Computed values

r2SCAN+D3(BJ) gives ordered AlSe0.625S0.375 (P3m1) a calculated smallest direct gap of 2.711 eV.
LAK predicts that ordered AlSb0.5As0.5 (P-4m2) has a calculated smallest direct gap of 1.320 eV.
GGA-PBE gives LaYSc2O6 (R32) a calculated smallest direct gap of 3.941 eV.
GGA-PBEsol gives Ga2InBN4 (Pm) a calculated smallest direct gap of 1.289 eV.